Computed values

SnPd2O6 in C2/m by DFT-HSE06 → computed least direct gap 3.21 eV, computed band gap with spin-orbit coupling 2.86 eV, computed least direct gap with spin-orbit coupling 3.21 eV